ZrTiPd [P4/mmm] | OFR2 (remark: doubtful: it includes the strain energy of another functional's geometry) | ΔHf: -0.4 eV per atom
MgH4O2I2 [C2/m], Se_I, 1 in 6 | BEEF-vdW (remark: doubtful: it includes the strain energy of another functional's geometry) | substitution energy E_sub: 2.0 eV
L12 VRh3, (111) surface, 8.7 Å film | GGA-PBEsol | vacuum work function: 5.1 eV
K2NaFeO3 [Cmme], N_O (next to 1 Fe), 1 in 12 | AM05 (remark: doubtful: it includes the strain energy of another functional's geometry) | substitution energy E_sub: 3.8 eV
LaNiGa3 [I-4m2], (100) surface, 8.4 Å film | HISS+SOC | D(E) averaged from about 0.2 eV below to about 0.2 eV above EF: 0.286 states/eV per atom
Cu3Sn [P6_3/mmc], Pt_Cu, 5.56% Pt | GGA-PBEsol | D(E) averaged from about 0.4 eV below to about 0.4 eV above EF: 0.284 states/eV per atom
Hf10Pd5Pt [Cmmm], close pair | r²SCAN | D(E) averaged from about 0.4 eV below to about 0.4 eV above EF: 0.698 states/eV per atom | energy change ΔE on forming the pair from isolated defects: 0.067 eV
TeAsCl, O substituting for Cl in a sheet, 1 in 12 | HSE12s (remark: doubtful) | E_vac − E_CBM: 5.4 eV